Mo1 Pd3 (space group P63/mmc, no. 194)
functional: PBEsol
remark: without LO-TO splitting
maximum zone-center phonon frequency (no LO-TO splitting): 236 cm-1

CaIn2O4 (space group Fd-3m)
functional: r2SCAN
volumetric mass density: 5.547 g/cc
mean NN distance: 2.203 Å
cell parameter a: 9.280 Å
In-site bond length averaged over the 6 nearest neighbours: 2.198 Å